First-principles data

Within SevenNet-l3i5 (machine-learned potential), NbCoNiAl (F-43m) is found to have an E_f of -0.45 eV/atom.

H8TiN2F6 (P-3m1) (at 3 GPa) was studied in HSE06+BSE, where its EB of the lowest-lying direct exciton equals 3.340 eV, its lowest bright exciton energy equals 4.966 eV, its optical absorption threshold at 10 per micron equals 4.901 eV, its reflectance at 589 nm equals 5.698 % and its optical constant n at 589 nm equals 1.627.

Within PBEsol+D3(BJ), Li5SbO5 (C2/m) (remark: doubtful: it includes the strain energy of another functional's geometry) is found to have an E_f of -1.99 eV/atom.

La2Ni4InSi3 (P-4m2) (-1.5% uniaxial strain along [100]) was studied in CHGNet 0.3.0 (machine-learned potential), where its elastic strain energy equals 0.469 meV/atom and its tension-positive uniaxial stress equals -0.598 GPa.

Within DFT-PBEsol, Nb3Ir (Pm-3n) (+1.2% biaxial strain in the (111) plane) is found to have a density of states N(E) averaged over approximately EF ± 0.2 eV of 0.683 states/eV per atom, an elastic strain energy of 4.920 meV/atom and a mean in-plane stress σ∥ (positive = tensile) of 3.986 GPa.

BaGeBi2 (Cmcm) was studied in DFT-PBEsol (remark: doubtful), where its density of states N(E) averaged over approximately EF ± 0.2 eV equals 0.385 states/eV per atom.

Experiment gives unstrained HgGa2Se4 (defect chalcopyrite, I-4) a = 5.715, c = 10.78 Å (298 K) and a density of 6.18 g/cm³. defect chalcopyrite mercury selenogallate (+1% uniaxial strain along [001]) was studied in DFT-r2SCAN, where its a-axis lattice constant equals 5.788 Å, its c lattice constant equals 10.96 Å, its crystal density equals 5.936 g/cc, its average nearest-neighbor distance ⟨dNN⟩ equals 2.461 Å, its shortest bond length from Hg to its first coordination sphere equals 2.676 Å and its distance from mercury to the furthest atom in its first coordination sphere equals 2.676 Å.

Within RS-DDH, Ca2MgTe3 (Immm) is found to have a theoretical energy gap of 2.42 eV.

Within DFT (LDA), Au4Ag4Ge (I4/mmm) (remark: doubtful: it includes the strain energy of another functional's geometry) is found to have an E_f of 0.01 eV/atom.

Mg3Pd4Ga2 (P-3m1) (-2.4% biaxial strain in the (0001) plane) was studied in DFT-r2SCAN (remark: doubtful), where its elastic strain energy equals 13.82 meV/atom.

Within DFT-r2SCAN, Cu2ZnTiS2Se2 (Aem2) is found to have an E_f of -0.75 eV/atom.

Within DFT-PBEsol, SrCuBi (P-6m2) is found to have a lowest q = 0 optical phonon frequency ν_opt (minus sign if imaginary) of 60.27 cm^-1.

Within DFT-PBEsol, MgCu2TiO4 (I-4) is found to have a theoretical energy gap of 0.28 eV.

Within DFT-HSE06, Ag2CdSiSe2Te2 (Fmm2) (+1% biaxial strain in the (001) plane) is found to have a theoretical lowest direct band-gap energy E_dir of 1.014 eV, an elastic strain energy of 0.786 meV/atom and a mean in-plane stress σ∥ (positive = tensile) of 0.479 GPa.

Within DFT-PBEsol, HfMn2Al5 (I4/mmm) is found to have a crystal density of 5.979 g/cc, an average nearest-neighbor distance ⟨dNN⟩ of 2.579 Å, an a-axis lattice constant of 3.921 Å, a c lattice constant of 15.29 Å and an average Hf-site bond length (12 nearest neighbors) of 2.869 Å.

Within DFT-PBEsol, Li9NO3 (Pm-3m) is found to have an optical constant n at 193 nm of 2.380, an optical extinction coefficient at a wavelength of 193 nm of 0.742, a static refractive index n(0) averaged over directions of 1.878 and a birefringence Δn (ne − no) of 0.000.